formula  symmetry  system  method  remark  result
cubic IrTi (1 1 1) surface  Pm-3m, #221  outermost layer half a layer of Ir, subsurface Ti  r²SCAN  -  E_surf 1.81 J/m^2
half-Heusler TaCoSn  F-43m  (100) surface, ending in half a plane of Co over TaSn  r²SCAN  -  shift of the outer Co atoms toward the vacuum, relative to the slab midplane -0.09 Å
rutile (TiO2)  -  cerium substitutional on titanium, defect formation energy minimized over growth conditions  r2SCAN with HSE06 band edges  further charges may be stable  defect formation energy at mid-gap 1.83 eV
ZnBr2  I41/acd  interstitial Li  r2SCAN+rVV10 with HSE06 band edges  further charges may be stable  no. of unpaired electrons for defect charge +1 0.00; no. of unpaired electrons for defect charge 0 1